DFT results

According to DFT-PBEsol, Sb substituting for Ge in Si2CGe [P3m1] (1 in 9) has a substitution energy of 1.62 eV.
At the DFT (r2SCAN) level, a neutral vacant N site (Va_{N}) (next to 5 Hf and 1 Zr) in ZrHf3N4 [#123] (32 atoms/cell) shows an avg. 1NN radial relaxation around the defect (+ outward, − inward) of -0.007 Å and a maximum change in position of a host atom of 0.051 Å.
According to MACE-MPA-0 (machine-learned potential), AgPbSn [Fmmm] has an enthalpy of formation of 0.02 eV atom⁻¹.
According to DFT-PBE, the (0001) surface of ilmenite-type ZnSnO3 [R-3] (9.5 Å film) has an electron affinity χ of 4.95 eV.
According to MACE-MPA-0 (machine-learned potential), the (010) surface plane of InScLa2O6 [#14] (8.8 Å slab) has a surface energy σ of 1.04 J/m2.
At the DFT-PBE level, the (11-20) surface plane of NbTaC2 [#187] (6.2 Å slab) shows a WF of 4.13 eV.
At the DFT-PBEsol level, the (100) surface plane of monoclinic WP2 (11.1 Å slab) shows a DOS near E_F (about ±0.2 eV) of 0.436 states/eV per atom.
According to r2SCAN0, Si3GeC2O2S2 [#1] (remark: doubtful: it includes the strain energy of another functional's geometry) has a mixing energy relative to Ge2COS and Si2COS in the Cc structure of 2.717 meV per atom.
At the SevenNet-l3i5 (machine-learned potential) level, Ga3PAsSb [#156] shows a bulk modulus B of 60 GPa.
At the DFT (r2SCAN) level, the (010) surface plane of NbTiSi4 [#38] (5.3 Å slab) shows a DOS near E_F (about ±0.2 eV) of 0.603 states/eV per atom.
At the revPBE level, Ag [#229] shows a DOS near E_F (about ±0.4 eV) of 0.285 states/eV per atom.
At the DFT-PBE level, a neutral native Mn interstitial (Mn_{i}) in Mn5O8 [#12] (Mn-rich case, periodic cell with 26 atoms) shows a formation energy of 1.32 eV.
According to SevenNet-0 (machine-learned potential), Pb3SnCs4F12 [#229] has an enthalpy of formation of -2.50 eV atom⁻¹.
According to SevenNet-l3i5+D3(BJ) (machine-learned potential), the (110) surface of rutile GeO2 [P42/mnm] (12.7 Å film) has a surface energy σ of 1.20 J/m2.
According to rev-vdW-DF2, ZnSnSSe [#160] has an a-axis length of 3.892 Å, a c of 23.87 Å, a mass per unit volume of 4.694 g cm⁻³, a mean nearest-neighbour (NN) spacing of 2.505 Å and a mean interlayer d-spacing of 7.956 Å.
At the DFT-PBEsol level, Ga2TeSSe [Cc] shows a mass per unit volume of 4.933 g cm⁻³, a mean nearest-neighbour (NN) spacing of 2.414 Å, an a-axis length of 12.02 Å, a lattice constant b of 6.591 Å, a c of 7.393 Å and a conventional unit cell angle β of 119.6 °.
According to DFT (r2SCAN), the (11-20) surface plane of YAuS2 [#156] (11.0 Å slab) has an ionization potential of 4.14 eV.
According to DFT (LDA), the (001) surface plane of NiPd2RuGe2 [#115] (12.8 Å slab) (remark: doubtful: it includes the strain energy of another functional's geometry) has a surface energy σ of 1.51 J/m2.
According to LAK, MnCo2Ti [#225] (remark: doubtful) has a DOS near E_F (about ±0.4 eV) of 0.319 states/eV per atom, a degree of spin polarisation around E_F of 77.88 % and a max. atomic spin moment m_s of 3.300 μB.
At the DFT-PBEsol level, the (010) surface plane of Ta3CN2 [#38] (18.3 Å slab) shows a WF of 4.47 eV.
At the DFT (LDA) level, the (11-20) surface plane of HgCdSTe [#160] (8.7 Å slab) shows an electron affinity χ of 4.48 eV.
According to EAM (force field), the (110) surface plane of Al4CuPt [#67] (6.7 Å slab) has a surface energy σ of 1.30 J/m2.
At the DFT-PBE level, the (001) surface plane of W2Al [#69] (13.1 Å slab) (remark: doubtful: it includes the strain energy of another functional's geometry) shows a surface energy σ of 3.51 J/m2.
According to DFT (r2SCAN), the (001) surface of In [I4/mmm] (20.2 Å film) has a surface energy σ of 0.39 J/m2. When In (I4/mmm) is measured, the mean surface energy is 0.674 J/m² (high temperature, near melting point).